{"compound": "RhIrZnIn", "space_group": "F-43m, #216", "method": "r2SCAN meta-GGA", "formation energy from the elements [eV/atom]": -0.3}
{"compound": "Tl2Mn3F8", "space_group": "C2/m", "method": "r²SCAN+U", "formation energy from the elements [eV/atom]": -2.6}
{"compound": "La2Co2SnSi", "space_group": "P4mm", "method": "r2SCAN meta-GGA", "formation energy from the elements [eV/atom]": -0.5}
{"compound": "C18H28CoN14O2S2", "space_group": "P-1", "method": "r²SCAN+rVV10", "formation energy from the elements [eV/atom]": -0.1}
{"compound": "K3TlLa2O6", "space_group": "C2/m, #12", "method": "r2SCAN meta-GGA", "formation energy from the elements [eV/atom]": -2.3}
{"compound": "TbRhSi3", "space_group": "I4mm", "method": "r2SCAN meta-GGA", "formation energy from the elements [eV/atom]": -0.8}
{"compound": "Sc2CrRu5B2", "space_group": "P4/mbm, #127", "method": "r2SCAN meta-GGA", "formation energy from the elements [eV/atom]": -0.5}
{"compound": "LaIn", "space_group": "Cmcm, #63", "method": "r2SCAN meta-GGA", "formation energy from the elements [eV/atom]": -0.6}